Computed values

Al2NP (space group P3m1), Cd substituting for Al (4-fold site), 25% Cd by PBE+D3(BJ) → calculated gap between filled and empty levels 0.000 eV